Calculated properties

Crystal; Space group; System; Method; Remark; Result
5-layer stack of WS2 in AbA CaC BcB CbC BaB stacking; -; stacking listed bottom to top, anions in uppercase; HSE06 on r2SCAN+rVV10 geometries; not checked against measurements; "Γ-point valence band edge referenced to the upper vacuum level -5.549 eV; VBM weight on layer 1 from the bottom 12 %; VBM weight on layer 2 from the bottom 36 %; VBM weight on layer 3 from the bottom 32 %; VBM weight on layer 4 from the bottom 16 %; VBM weight on layer 5 from the bottom 4 %"
non-crystalline SiCN hydrogenated to 21 at.% H (cell formula Si46N32C26H28); -; one NH3 molecule, at the minimum-energy site of one simulation cell, centre 0.4 Å from the closest atom of the guest-free glass, closest contact N···Si = 1.86 Å; r2SCAN+rVV10; "not checked against measurements; the glass is a bond-switching model; bonds of the glass change; for the intact gas, which may also react with the glass; counted from a lower form of the glass"; "incorporation energy E_inc (free-gas reference, negative means bound) -1.81 eV; zero-point energy correction to the solution energy 0.15 eV"
gas-phase reaction AlHBr2 → AlBr2 + H; -; -; ωB97M(2)//PBE0-D3(BJ); not checked against measurements; ΔH_r(T = 298 K) 345.2 kJ/mol
diffusion of the interstitial C in bulk Al3Sc; -; -; RPBE; the same calculation in r2SCAN missed its lab check; migration barrier E_m 1.75 eV
OH⁻-induced splitting of the Si–Si linkage in SiH2(SiH3)-SiH3 (a molecular model of silicon) in water with N(CH3)4⁺ present; -; associative route in 1 M pre-associated etchant with 3 extra explicit solvent waters; r2SCAN-D4/SMD//B3LYP-D4; "this method missed its lab check; in ωB97M-V/SMD it lies below a neighboring minimum, so is no barrier from that side"; G_rel of the 3rd TS (H transfer, T = 25 °C, zero at separated reactants) 25.4 kJ/mol
monoclinic IGZO; P2/m, no. 10; Li replacing Zn (Li_Zn), Ga and Zn ordered in rows, charge +1, spin 1, about C1 symmetry, nucleus: O with 1 Li at 1.95 Å and 3 In at 2.14 to 2.16 Å, 2.83 Å from the atom with the most spin; HSE06 hybrid DFT; -; "smallest-magnitude principal value of the ¹⁷O hyperfine tensor 1.38 MHz; oxygen-17 hyperfine interaction tensor eigenvalue with the middle absolute value -6.18 MHz; largest-magnitude principal value of the ¹⁷O hyperfine tensor -11.1 MHz; A_iso^core(¹⁷O) 5.52 MHz"
one hafnium atom incorporated on the nickel sublattice of NiSi at 0.3 Å below the Ni/Si-terminated (111) face; -; cell edges b₀ < a₀ < c₀, Hf sits off the site in the optimized structure; r2SCAN+rVV10 on rescaled rev-vdW-DF2 geometries; "the same calculation in rev-vdW-DF2 missed its lab check on pure metals; reference state: metastable, as a structure with a displaced host atom lies lower"; E_seg (vs. equivalent site 4.0 Å deep, negative when this site is preferred) -1.84 eV
the gas-phase dissociative ionization e⁻ + GaHBr → GaBr⁺ + H + 2 e⁻; -; -; CCSD(T)//ωB97X-D3(BJ); not checked against measurements; E_th (thermochemical, 0 K) 10.59 eV
HfO2 on (001) Si with a nitrided SiO2 IL; -; mean line of the regular O atoms inside the amorphous HfO2 in a stack; PBEsol ΔSCF on HSE06 geometries; "one small model of the interface; includes this model's interface dipole"; O 1s binding energy relative to the Si valence band maximum, calibrated to one experimental peak 531.08 eV
ligand redistribution RuF5(g) + AlH3(g) → RuHF4(g) + AlH2F(g); -; -; r2SCAN-D4//ωB97X-D3(BJ); "not checked against measurements; part of the path wasn't followed, so the barrier may be higher"; transition-state enthalpy at 298 K (relative to the separated reactants, quartet path) -50.6 kJ/mol
reaction NH* → H* + N* on N/Ti-terminated TiN(100); -; -; harmonic transition-state theory on RPBE//rev-vdW-DF2; -; "200 °C forward rate constant, log10(k/s⁻¹) -14.2; 300 °C forward rate constant, log10(k/s⁻¹) -9.6; 400 °C forward rate constant, log10(k/s⁻¹) -6.3; log10 of the reverse reaction rate per site in s⁻¹ at unit coverages and 300 °C 5.3"
gas-phase reaction Si3H8 → SiH3SiHSiH3 + H; -; -; CCSD(T)//PBE0-D3(BJ); not checked against measurements; ΔH_r(T = 298 K) 361.0 kJ/mol
isolated neutral P–Sc diatomic system; -; best candidate found for the electronic ground state; scalar-relativistic r2SCAN; -; "E(HOMO) at a distance of 0.15 Å -5.29 eV; E(HOMO) at a distance of 0.2 Å -4.80 eV; E(HOMO) at a distance of 0.25 Å -3.72 eV; E(HOMO) at a distance of 0.3 Å -3.49 eV; E(HOMO) at a distance of 0.35 Å -2.52 eV; E(HOMO) at a distance of 0.4 Å -2.76 eV"
the 180° domain wall on (100) in tetragonal PbTi0.583Zr0.417O3; -; one random arrangement of 180 sites; r2SCAN on r2SCAN+rVV10 geometries; "not checked against measurements; the path didn't fully converge"; mean domain-wall motion barrier (rigid planar wall, one step) 46 mJ/m²
breakdown of CCHCHCHCCHCHC already adsorbed on rhodium (111) into CCHCHCHC* and CHCHC*; -; -; rev-vdW-DF2; this method missed its lab check; forward barrier E_a,fwd, referenced to the adsorbed reactant 1.32 eV
atomic F adsorbed on amorphous Al2O3 with 7.2 F per nm²; -; coverage 0.90 per nm²; ωB97M-V//r2SCAN+rVV10; "not checked against measurements; one small patch, and a learned potential made the glass; the surface is metastable, as it has a lower form; a bond of the surface opens"; "adsorption energy (negative if bound) -2.28 eV; E_ads (vs. ½ F2) -1.47 eV"
conversion of the SiH3OC(CH3)(CHC(CH3)(O)) adsorbate to acetylacetonate and SiH3 adspecies at the Ru/Si-terminated (110) surface of the CsCl-type phase of RuSi; -; acac: acetylacetonate; harmonic transition-state theory on r2SCAN+rVV10//rev-vdW-DF2; "the same calculation in rev-vdW-DF2 missed its lab check on barriers; a lower, chelated state may have been missed; it probably has a faster way to split"; "200 °C forward rate constant, log10(k/s⁻¹) 4.0; 300 °C forward rate constant, log10(k/s⁻¹) 5.6; 400 °C forward rate constant, log10(k/s⁻¹) 6.7"
bixbyite indium oxide; -; vacancy–Ga complex (V_In–Ga_In), charge 0, spin 1/2, on the In site with 6 O at a mean 2.19 Å and the In site with 6 O at a mean 2.19 Å, about C1 symmetry, nucleus: Ga with 5 O at 1.88 to 2.12 Å, part of the defect, 3.3 Å from the atom with the most spin; PBEsol on HSE06 geometries; -; "e²qQ/h for ⁶⁹Ga -13.4 MHz; N↑ − N↓ in the atom's Voronoi cell 0.000 electrons"
dissociation of adsorbed CH3CH2CH2CH3 into adsorbed CH3CH2CH2CH2 and H on the Al/Ir-terminated IrAl(110) surface; -; -; r2SCAN+rVV10//rev-vdW-DF2; not checked against measurements; reaction energy for separately adsorbed reactants and products -0.22 eV
fluorinated wurtzite ZnO(10-10) with 11.9 F/nm²; -; reaction Zn* + 2 F* + CH4(g) → Zn vacancy + ZnF(CH3)(g) + HF(g) at a top Zn atom (originally bonded to 4 F and 1 O), surface unit cell of 1.34 nm²; rev-vdW-DF2//r2SCAN+rVV10; "r2SCAN+rVV10 missed its lab check on which materials etch; the surface is metastable, as it has a lower form"; overall energy of reaction per atom etched 2.76 eV
surface reaction CH3CH2OH_ads → CH2CH2OH_ads + H_ads on Mo(110) with 5.3 × 10¹⁴ cm⁻² of preadsorbed Br; -; 1.12 nm² surface supercell; harmonic transition-state theory on r2SCAN+rVV10//rev-vdW-DF2; "the same calculation in rev-vdW-DF2 missed its lab check on clean surfaces' barriers; any barrier to entering the layer is left out"; log10 of the reactive sticking coefficient at 300 °C, neglecting site blocking by the layer -5.3
cubic zinc-blende Ga0.75Sc0.25N with 12.5% of the cations substituted by Lu; -; fully relaxed, single Ga30Sc12Lu6N48 SQS; DFT-LDA; the same calculation in HSE06 missed its lab check; calculated energy band gap (counting any defect levels) 2.4 eV
gas-phase reaction PH2(iPr) → PH + C3H8; -; -; PBE0-D3(BJ); not checked against measurements; "298 K reaction enthalpy 194.1 kJ/mol; entropy change of the reaction at 298 K and 1 bar 141 J/(mol K)"
tetragonal molybdenum disilicide; I4/mmm, no. 139; Na diffusing interstitially; RPBE on r2SCAN geometries; "not checked against measurements; may not be converged with the cell's size"; formation energy of the highest transition state for Na migration, referenced to bulk Na 9.34 eV
fragmentation of gaseous SiF(NH2)2⁺ to Si(NH2)2⁺ and a neutral F atom; -; -; ωB97M-V//ωB97X-D3(BJ); not checked against measurements; E_diss at 0 K 6.47 eV
C40 niobium disilicide; -; r²SCAN geometry; HSE06 hybrid DFT; -; "areal ballistic conductance for transport normal to the (0001) plane 0.340 ×10¹⁵ S/m²; areal ballistic conductance for transport normal to the (10-10) plane 0.349 ×10¹⁵ S/m²; areal ballistic conductance for transport normal to the (11-20) plane 0.364 ×10¹⁵ S/m²; areal ballistic conductance for transport normal to the (10-11) plane 0.376 ×10¹⁵ S/m²"
amorphous 5:1:3 indium-gallium-zinc oxide; -; "In atom (bonded to 4 O and 1 H; to 5 O without the defect; 1.96 Å from the defect) at an O vacancy holding two H (charge +2; as one H on metal and a hydroxyl; the missing O was bonded to 3 In and 1 Zn; nearest metals In at 2.1 Å, In at 2.1 Å, In at 2.6 Å, Zn at 2.7 Å and In at 3.6 Å)"; r2SCAN meta-GGA; "not checked against measurements; a learned potential made the glass; includes a lasting rearrangement of the glass; without the cell's charged background, about 0.2 eV higher per unit of positive charge; with the core hole its sign may differ"; "initial-state In 1s binding energy relative to the average for indium in the defect-free film 0.59 eV; initial-state ΔBE(In 1s) vs. the same atom without the defect 0.34 eV"
5-atom molybdenum cluster supported on monolayer SnS2 in the 1T phase; -; most stable structure located, not reacted with the substrate; r2SCAN+rVV10; "this method missed its lab check; a much lower form may have been missed; a larger cell may hold a lower, longer shape; rests on an intact structure that is metastable against reacting with the surface"; "energy released per atom when isolated adatoms aggregate into the cluster (positive if exothermic) 0.02 eV; reaction energy for cluster(N) → cluster(N−1) + isolated adatom, all adsorbed -0.49 eV; E_f/atom, referenced to the bulk metal 2.19 eV; mean adsorption energy per atom relative to free atoms (positive = exothermic) 3.80 eV; fragmentation energy into adsorbed clusters of 3 and 2 atoms 2.11 eV"
wurtzite GaN; P63mc; N on Ga's site, charge -1, spin 1/2, about Cs symmetry, nucleus: Ga with 4 N at 1.91 to 1.98 Å, 3.0 Å from the atom with the most spin, mean of 2 alike; HSE06 hybrid DFT; the isotropic part lacks core polarization; "⁶⁹Ga isotropic hyperfine coupling 61.3 MHz; Ga-69 dipolar hyperfine constant A_dip (A∥ = A_iso + 2A_dip) 4.73 MHz"
gaseous SiH3(OMe); -; name: methoxysilane; ωB97M-V//ωB97X-D3(BJ); not checked against measurements; "vertical IE 10.65 eV; first adiabatic ionization energy 10.09 eV"
amorphous 1:1:2 indium-gallium-zinc oxide; -; "O atom (neighbours Ga at 1.94 Å (which has 4 O), Zn at 1.94 Å (4 O), Zn at 2.03 Å (4 O); 2.32 Å from the defect) at interstitial H (charge 0; as H on metal; nearest metals Zn at 1.8 Å, Zn at 1.8 Å, Ga at 2.5 Å, Zn at 2.9 Å and Zn at 3.0 Å)"; HSE06 on r2SCAN geometries; "a learned potential made the glass; the structure isn't a minimum in HSE06; this form is never the stable one in HSE06"; "¹⁷O isotropic hyperfine coupling constant -31.1 MHz; ¹⁷O hyperfine principal value (smallest in magnitude) -1.9 MHz; ¹⁷O HFC tensor principal value of intermediate magnitude -2.3 MHz; ¹⁷O hyperfine principal value (largest in magnitude) -89.1 MHz"
amorphous 2:2:1 indium-gallium-zinc oxide; -; O atom (bonded to 2 In, 1 Ga and 1 Zn at 1.88 to 2.23 Å), quenched, defect-free, sample ID 5; r2SCAN with semicore states; "such values missed their lab check; a learned potential made the glass"; C_Q (e²qQ/h) of ¹⁷O 2.21 MHz